Computed values

[HSE06 hybrid DFT] HfZrO4 [P21], Ga on Zr's site, an ordered alloy (remark: this charge state isn't settled): closest gallium–oxygen distance, charge state +1 = 1.87 Å, Ga dopant offset from the lattice site at q = +1 = 0.40 Å, closest gallium–oxygen distance, charge state -1 = 1.95 Å, Ga dopant offset from the lattice site at q = -1 = 0.20 Å, closest gallium–oxygen distance, charge state -3 = 2.14 Å, Ga dopant offset from the lattice site at q = -3 = 0.15 Å
[r2SCAN meta-GGA] ferroelectric LiNbO3 [R3c], Ga on Li's site (remark: this charge state isn't settled): closest gallium–oxygen distance, charge state +1 = 1.93 Å, Ga dopant offset from the lattice site at q = +1 = 0.08 Å
[r2SCAN meta-GGA] ferroelectric LiTaO₃ [R3c, No. 161], Ga(Ta) center: closest gallium–oxygen distance, charge state +4 = 1.79 Å, Ga dopant offset from the lattice site at q = +4 = 1.49 Å, closest gallium–oxygen distance, charge state +3 = 1.79 Å, Ga dopant offset from the lattice site at q = +3 = 1.47 Å, closest gallium–oxygen distance, charge state -2 = 1.94 Å, Ga dopant offset from the lattice site at q = -2 = 0.01 Å
[r2SCAN meta-GGA] rhombohedral BaTiO₃, Ga(Ti) center: closest gallium–oxygen distance, charge state +1 = 1.86 Å, Ga dopant offset from the lattice site at q = +1 = 0.23 Å, closest gallium–oxygen distance, charge state 0 = 1.99 Å, Ga dopant offset from the lattice site at q = 0 = 0.16 Å
[DD-RSH-CAM] tetragonal perovskite PbTiO₃, Ga(Pb) center: closest gallium–oxygen distance, charge state +1 = 1.86 Å, Ga dopant offset from the lattice site at q = +1 = 1.20 Å, closest gallium–oxygen distance, charge state -1 = 2.36 Å, Ga dopant offset from the lattice site at q = -1 = 0.16 Å
[DD-RSH-CAM] YAG (Y₃Al₅O₁₂), Ga(Y) center: closest gallium–oxygen distance, charge state +3 = 1.90 Å, Ga dopant offset from the lattice site at q = +3 = 0.74 Å, closest gallium–oxygen distance, charge state +2 = 1.93 Å, Ga dopant offset from the lattice site at q = +2 = 0.68 Å, closest gallium–oxygen distance, charge state +1 = 1.90 Å, Ga dopant offset from the lattice site at q = +1 = 0.74 Å
[DD-RSH-CAM] Pb2ZrTiO6 [R3m], Ga on Ti's site (remark: this charge state isn't settled): closest gallium–oxygen distance, charge state +3 = 1.89 Å, Ga dopant offset from the lattice site at q = +3 = 0.34 Å, closest gallium–oxygen distance, charge state +2 = 1.81 Å, Ga dopant offset from the lattice site at q = +2 = 0.55 Å, closest gallium–oxygen distance, charge state -1 = 1.95 Å, Ga dopant offset from the lattice site at q = -1 = 0.04 Å
[DD-RSH-CAM] monoclinic ZrO₂, Ga(Zr) center: closest gallium–oxygen distance, charge state +1 = 1.88 Å, Ga dopant offset from the lattice site at q = +1 = 0.46 Å, closest gallium–oxygen distance, charge state -1 = 1.92 Å, Ga dopant offset from the lattice site at q = -1 = 0.18 Å, closest gallium–oxygen distance, charge state -3 = 2.08 Å, Ga dopant offset from the lattice site at q = -3 = 0.20 Å
[HSE06 hybrid DFT] Aurivillius-phase SrBi2Ta2O9 [Cmc21], Ga on Bi's site: closest gallium–oxygen distance, charge state 0 = 1.86 Å, Ga dopant offset from the lattice site at q = 0 = 1.56 Å, closest gallium–oxygen distance, charge state -2 = 2.25 Å, Ga dopant offset from the lattice site at q = -2 = 0.13 Å
[DD-RSH-CAM] wurtzite BeO [P63mc], Ga on Be's site: closest gallium–oxygen distance, charge state -5 = 2.02 Å, Ga dopant offset from the lattice site at q = -5 = 0.40 Å
[DD-RSH-CAM] inverse spinel Zn₂SnO₄ [P4₁22, No. 91], Ga(Zn) center, Wyckoff 4a site, 6-fold coordinated by O, mean neighbour distance 2.13 Å: closest gallium–oxygen distance, charge state +1 = 1.95 Å, Ga dopant offset from the lattice site at q = +1 = 0.04 Å
[r2SCAN meta-GGA] cubic Sc₂O₃, Ga(Sc) center, Wyckoff 8a site, 6-fold coordinated by O, mean neighbour distance 2.12 Å: closest gallium–oxygen distance, charge state 0 = 2.03 Å, Ga dopant offset from the lattice site at q = 0 = 0.00 Å, closest gallium–oxygen distance, charge state -2 = 2.34 Å, Ga dopant offset from the lattice site at q = -2 = 0.25 Å